## an O vacancy near the interface of amorphous Al2O3 on bixbyite In2O3(001), 0.1 Å into the bixbyite In2O3 from interface 2, at a site bonded to 1 Al + 2 In
HISS results
remark: one site in one model; shallow levels aren't counted
stable charge with the Fermi level at the VBM of bixbyite In2O3: 2 e
stable charge with the Fermi level at the CBM of bixbyite In2O3: 0.00 e

## amorphous ternary oxide containing gallium and zinc in a mole ratio of 1 to 5, O atom (bonded to 2 Ga and 1 Zn; 3.32 Å from the defect) at an O vacancy with one H 2.5 Å away (charge -1; as H on metal; the missing O was bonded to 1 Ga and 3 Zn; the metals nearest to the vacant site are Ga at 1.6 Å, Zn at 1.6 Å, Zn at 1.7 Å, Zn at 2.5 Å and Ga at 3.2 Å)
HSE06 on r2SCAN geometries results
remark: such values missed their lab check; a learned potential made the glass; metals trap two of the electrons, and in HSE06 such forms are almost never as stable as charge +1
quadrupole coupling C_Q of ¹⁷O: 5.16 MHz

## V adatom on Pd(100)
transition-state theory on PBEsol results
remark: the same calculation in r2SCAN+rVV10 missed its lab check on barriers; the adatom is metastable, as it's lower once it enters or rearranges the surface; the prefactor is assumed, and may be tenfold off
rate per path of exchange with a surface atom (25 °C): 2e+09 s⁻¹
rate per path of exchange with a surface atom (100 °C): 1e+10 s⁻¹
rate per path of exchange with a surface atom (250 °C): 6.5e+10 s⁻¹
rate per path of exchange with a surface atom (400 °C): 1.8e+11 s⁻¹

## the aqueous cleavage of the Si-O bond of Si(OH)F2-OSi(OH)3 (a cluster model of SiO2) by HO2⁻ (keeping its O-O bond), 3 further explicit waters, etchant at 1 mol/L, associative path
ωB97M-V/SMD//B3LYP-D4 results
remark: this method missed its lab check
Gibbs energy barrier at 25 °C (largest rise from the reactants or any minimum reached first, even off the path): 78.7 kJ/mol
log10 of the Eyring rate per bond in s⁻¹ (25 °C, 1 mol/L of etchant): -1.0
log10 of the second-order Eyring rate constant per bond in L mol⁻¹ s⁻¹ (25 °C, dilute limit): 10.0

## a-InGaZnO (In:Ga:Zn = 2:1:3), O atom (bonded to 2 In, 1 Ga and 1 Zn; to 1 In, 1 Ga and 1 Zn without the defect; 3.36 Å from the defect) at an O vacancy (charge +2; the missing O was bonded to 2 Ga and 2 Zn; nearest metals Ga at 1.9 Å, Zn at 2.4 Å, Ga at 2.4 Å, Zn at 2.5 Å and Zn at 3.6 Å)
HSE06 on r2SCAN geometries results
remark: such values missed their lab check; a learned potential made the glass; includes a lasting rearrangement of the glass; the sign means little, as η is near 1
quadrupole coupling C_Q of ¹⁷O: -3.02 MHz

## a 5-atom Pd cluster on monolayer 1T-HfS2, lowest form found, unreacted with the surface
DFT-PBEsol results
remark: the same calculation in r2SCAN+rVV10 missed its lab check
binding energy per atom against isolated adatoms (positive if bound): -0.32 eV
energy to detach one atom as an isolated adatom: -0.18 eV
energy per atom relative to the bulk metal: 0.72 eV
binding energy per atom against free atoms (positive if bound): 3.72 eV

## monoclinic HfO2 (P21/c), C on O's site next to Mg on Hf's site, charge 0, spin 1, on the O site with 3 Hf at a mean 2.08 Å, about C1 symmetry, nucleus: O with 3 Hf at 2.02 to 2.11 Å, 2.73 Å from the atom with the most spin
hybrid DFT (HSE06) results
remark: the ground state is unsure
principal ¹⁷O hyperfine value (smallest in size): -5.42 MHz
principal ¹⁷O hyperfine value (middle in size): -5.53 MHz
principal ¹⁷O hyperfine value (largest in size): -14.8 MHz
core-polarization part of the isotropic ¹⁷O hyperfine coupling: 2.31 MHz

## diamond-cubic germanium (Fd-3m, #227), complex of Bi on a lattice site and S on a lattice site, trigonal C_3v center with net charge +1, cell parameters taken from experiment
hybrid DFT (HSE06) results
mean distance from S to 3 Ge neighbours (for the defect's S, 64-site cell, one k-point): 2.398 Å